MoW₉Ta₂ (#139), neutral vacancy on the W sublattice (V_W) (site 1 of 4), 24 atoms/cell; MVS; average DOS within approximately ±0.4 eV of the Fermi level: 0.474 states/eV per atom
Be3Zn4Te7 (R3m); SCAN; theoretical largest energy gap near the Fermi level: 2.053 eV; theoretical occupied-unoccupied gap: 2.053 eV
BaPtN (P42/mmc), Au substituting for Pt, 1 in 8; DFT-r2SCAN; length of lattice vector a: 3.878 Å; lattice parameter c: 8.434 Å; average distance from the dopant site to its 2 nearest neighbors: 1.970 Å; per-atom volume change ΔV/V_0: 0.599 %
KNaZnSe2, (001) film, about 8 Å thick (on the ordered crystal's own axes), with O for the outermost Se; HISS; electron affinity χ: 1.60 eV
Ag₆SiGeTe₈ (#6); SG4 (remark: doubtful: it includes the strain energy of another functional's geometry); enthalpy of formation: 0.02 eV/atom
Ni₂CoMo₂Si₄ (#164), (112̄0) facet, 7.5-Å-thick slab; optB88-vdW; work function Φ: 4.35 eV
PdZr₂Sb₃ (#115), neutral antisite Zr on the Sb sublattice (Zr_Sb) (5-fold site), 24-atom supercell, referenced to the pure elements; DFT-PBEsol; ΔE_f: 2.21 eV
Cd₃Mg₂S₅ (#166), (112̄0) facet, 5.6-Å-thick slab; DFT-r2SCAN; E_surf: 0.98 J m-2
In₃PtPd₂U₃ (#174); DFT-HSE06 (remark: doubtful: it includes the strain energy of another functional's geometry); energy of mixing ΔE_mix (reference states: UPdIn and UPtIn, both in space group P6̄2m): -18.17 meV atom⁻¹
C14 Laves phase Tc₂Sc (#194), (101̄0) facet, 9.0-Å-thick slab; WC; average DOS within approximately ±0.2 eV of the Fermi level: 0.875 states/eV per atom
ZrNi2Sn (Fm-3m), (110) surface, 4.4 Å film; PBEsol+DMFT; theoretical VBM–CBM gap: 0.00 eV; vs experimental value: bulk ZrNi2Sn (Heusler, Fm-3m): band gap = 0 eV (a metal, no gap)
Bi₂SrO₆ (#193), (101̄1) facet, 6.6-Å-thick slab; DFT-HSE06; theoretical VBM–CBM gap: 2.51 eV; vs experimental value: bulk Bi2SrO6 (P-31m): optical gap = 2.0 eV (diffuse reflectance)
Pd₅PtZr₂ (#55), neutral vacancy on the Pt sublattice (V_Pt), 32 atoms/cell; DFT-r2SCAN; avg. 1NN radial relaxation around the defect (+ outward, − inward): -0.034 Å; displacement d_max of the most displaced host atom: 0.069 Å
Al₃GaPAs₃ (#25), Ga-site Hg (Hg_Ga), 1 in every 4 substituted; DFT-r2SCAN (remark: doubtful); substitutional energy: 1.96 eV
RuRh2Pd (R-3m), (11-20) surface, 4.0 Å film; HSE12 (remark: doubtful: it includes the strain energy of another functional's geometry); E_surf: 2.27 J m-2
Zn₂ZrMg (#123), (110) facet, 6.5-Å-thick slab; DFT-HSE06 (remark: doubtful: it includes the strain energy of another functional's geometry); E_surf: 1.29 J m-2